First-principles data

GaP(110) (clean surface), etch step *GaBr2 + Br2(g) → *GaBr2-Br + Br (on 1 P), where Br is shared with Ga (Br2 splitting its Br-Br bond; once the site has reacted with 2 Br2), A_cell = 1.25 nm² by r2SCAN+rVV10 (remark: its k-points omit Γ, so the gap may be too wide) => highest occupied level of the slab (before the step, relative to vacuum) -6.23 eV, lowest unoccupied level of the slab (before the step, relative to vacuum) -4.47 eV